Calculated properties

[r²SCAN+rVV10] Y6Ge2TeSe3 (space group C2/m, No. 12): total DOS at the Fermi energy calculated with SOC = 0.28 per eV per atom
[r2SCAN] Y3Rh2IrZn3 (space group P-62m, No. 189): total DOS at the Fermi energy calculated with SOC = 0.50 per eV per atom, cohesive energy including spin-orbit coupling = 4.45 eV/atom
[r2SCAN] Zr2PtSi2 (space group C2/m, No. 12): total DOS at the Fermi energy calculated with SOC = 0.47 per eV per atom, cohesive energy including spin-orbit coupling = 6.21 eV/atom
[r²SCAN+rVV10] RbTe6 (space group C2/c, No. 15): total DOS at the Fermi energy calculated with SOC = 0.14 per eV per atom
[r2SCAN] Ti2SnC (space group R-3m, No. 166): total DOS at the Fermi energy calculated with SOC = 0.56 per eV per atom
[r2SCAN] V6CoSn (space group Pm-3): total DOS at the Fermi energy calculated with SOC = 1.15 per eV per atom
[r²SCAN+rVV10] LaPdSb3 (space group Pbcm): total DOS at the Fermi energy calculated with SOC = 0.24 per eV per atom
[r2SCAN] Zr2Fe2Ir2GaAl (space group P-4m2, No. 115): total DOS at the Fermi energy calculated with SOC = 0.37 per eV per atom
[r2SCAN] Mn3RuIr12 (space group P4/mmm, No. 123): total DOS at the Fermi energy calculated with SOC = 0.81 per eV per atom, cohesive energy including spin-orbit coupling = 5.98 eV/atom
[r²SCAN+rVV10] CrW2Te2Se4 (space group Pc): total DOS at the Fermi energy calculated with SOC = 0.06 per eV per atom
[r2SCAN] YScPt (space group P-62m): total DOS at the Fermi energy calculated with SOC = 0.97 per eV per atom, cohesive energy including spin-orbit coupling = 5.44 eV/atom
[r2SCAN] La2TiPt4Sn3 (space group P-4m2, No. 115): total DOS at the Fermi energy calculated with SOC = 0.62 per eV per atom
[r2SCAN] Y2Ir3Sn5 (space group Cmc21, No. 36): total DOS at the Fermi energy calculated with SOC = 0.40 per eV per atom
[r2SCAN] Sc2PtCuAl4 (space group Amm2): total DOS at the Fermi energy calculated with SOC = 0.29 per eV per atom, cohesive energy including spin-orbit coupling = 4.70 eV/atom
[r2SCAN] Ir4Ag2B3 (space group Amm2, No. 38): total DOS at the Fermi energy calculated with SOC = 0.31 per eV per atom
[r2SCAN] Hf5TiFe6 (space group Immm, No. 71): total DOS at the Fermi energy calculated with SOC = 0.36 per eV per atom, cohesive energy including spin-orbit coupling = 5.34 eV/atom